| formula | case | method | remark | result |
|---|---|---|---|---|
| glassy GeSe | reaction Ge-Ge + H2O → Ge-OH + H-Ge of one molecule with one Ge-Ge bond, Ge–Ge bond length 2.56 Å (typical), attacked Ge with 1 Se and 2 Ge neighbours, leaving Ge with 1 Se and 3 Ge neighbours at 98°, 128° and 132° to the bond, molecule beside the bond before reacting | r2SCAN+rVV10 | a learned potential made the glass; other bonds change too | net charge on the attacked Ge by Bader partitioning 0.36 e; AIM charge on the departing germanium atom 0.30 e; atoms-in-molecules (AIM) net charge of the molecule's oxygen -1.30 e; Bader charge on the transferred H atom 0.62 e |
| amorphous GeSe2 | reaction Ge-Se + HCl → Ge-Cl + H-Se of one molecule with one Ge-Se bond, at one 2.4 Å bond picked for a low product, with the attacked Ge bonded to 4 Se, and the leaving Se to 2 Ge at an angle of 79° to the bond, at the transition state | r2SCAN+rVV10 | a learned potential made the glass; the highest of 3 saddles | net charge on the attacked Ge by Bader partitioning 1.01 e; AIM charge on the departing selenium atom -0.16 e; atoms-in-molecules (AIM) net charge of the molecule's chlorine -0.68 e; Bader charge on the transferred H atom 0.10 e |
| glassy GeO2 | reaction Ge-O + HBr → Ge-Br + H-O of one molecule with one Ge-O bond, one 1.74 Å bond screened for a low transition-state energy, first shell of attacked Ge: 4 O, of leaving O: 2 Ge at 131° from the bond, before the molecule is introduced | r2SCAN+rVV10 | a learned potential made the glass | net charge on the attacked Ge by Bader partitioning 2.50 e; AIM charge on the departing oxygen atom -1.26 e |